| crystal | case | theory | remark | kinetic energy (KE) of the substrate atoms at a simulation time of 0.8 fs [eV] | kinetic energy (KE) of the substrate atoms at a simulation time of 5 fs [eV] | kinetic energy (KE) of the substrate atoms at a simulation time of 9.2 fs [eV] | kinetic energy (KE) of the substrate atoms at a simulation time of 13.4 fs [eV] | kinetic energy (KE) of the substrate atoms at a simulation time of 17.6 fs [eV] | kinetic energy (KE) of the substrate atoms at a simulation time of 21.7 fs [eV] |
|---|---|---|---|---|---|---|---|---|---|
| Si0.5Ge0.5(100)-(2×1), with one Cl on each dimer atom | one impact of a neutral 50 eV Ar atom, incident at 75° from the normal, on a line that passes 1.85 Å from Cl 1.9 Å above the top and 1.08 Å from Cl 2.0 Å above the top, slab at 0 K, depths below the host's highest atom, negative above it | r2SCAN molecular dynamics | one trajectory, not a mean | 0.00 | 0.00 | 0.00 | 0.00 | 0.00 | 0.00 |